First-principles data

P overlayer of adatoms on Si-terminated Mo3Si(110), A = 1.35 nm² by r2SCAN+rVV10//rev-vdW-DF2 (remark: not checked against measurements) → average formation energy per adsorbate at a coverage of 13.3 nm⁻², relative to gas-phase PH3 and H2 -0.59 eV, average formation energy per adsorbate at a coverage of 14.8 nm⁻², relative to gas-phase PH3 and H2 -0.47 eV